Simulation summary

crystal; case; functional; Si–N distance to the leaving group [Å]; imaginary frequency magnitude [cm^-1]; silicon–oxygen separation along the forming bond [Å]; forming bond–leaving group bond angle [degrees]
first transition state in the aqueous cleavage of the Si-N bond of Si(OSiH3)3-NHSiH3 (a cluster model of silicon oxynitride) by OH⁻ with N(CH3)4⁺; "3 further explicit waters, etchant at 1 mol/L, its parts already together, associative path; at this point: Si-O forms"; B3LYP-D4/C-PCM; 1.703; 113; 2.516; 77